Simulation summary

| Compound | Symmetry | Functional | Result |
|---|---|---|---|
| tetragonal cesium lithium manganese telluride (CsLiMnTe2) | I-4m2 | r2SCAN+rVV10 | splitting between the top valence band and the next same-spin band 0.38 eV |
| orthorhombic rubidium sodium cerium sulfide (RbNaCe2S4) | Imma | r2SCAN+rVV10 | splitting between the top valence band and the next same-spin band 0.00 eV; energy distance to the opposite-spin VBM 2.20 eV |
| xanthiosite (As2Ni3O8) | - | r2SCAN+U | splitting between the top valence band and the next same-spin band 0.00 eV |
| tetragonal calcium magnesium vanadium oxide (CaMg30VO32) | P4/mmm | r2SCAN+U | splitting between the top valence band and the next same-spin band 0.00 eV |
| trigonal barium manganese fluoride (Ba2MnF6) | P-3m1 | r2SCAN+U | splitting between the top valence band and the next same-spin band 0.00 eV |
| trigonal strontium rhodium osmium oxide (SrRhOsO6) | P312 | DFT-r2SCAN | splitting between the top valence band and the next same-spin band 0.12 eV |
| rhombohedral lithium rhenium oxide (Li8ReO6) | R-3 | DFT-r2SCAN | splitting between the top valence band and the next same-spin band 0.03 eV |
| monoclinic sodium chromium bromide (Na2CrBr4) | C2/m | r2SCAN+U+rVV10 | splitting between the top valence band and the next same-spin band 0.82 eV |
| rhombohedral magnesium scandium chromium selenide (Mg2ScCr3Se8) | R-3m | DFT-r2SCAN | splitting between the top valence band and the next same-spin band 0.00 eV |
| monoclinic thallium uranium selenide (Tl5USe5) | C2/m | r2SCAN+rVV10 | splitting between the top valence band and the next same-spin band 0.00 eV |
| rhombohedral sodium neptunium iodide (Na2NpI6) | R-3 | r2SCAN+rVV10 | splitting between the top valence band and the next same-spin band 0.00 eV |
| orthorhombic F6Ge3O9Yb4 | Cmcm | DFT-r2SCAN | splitting between the top valence band and the next same-spin band 0.00 eV; energy distance to the opposite-spin VBM 0.18 eV |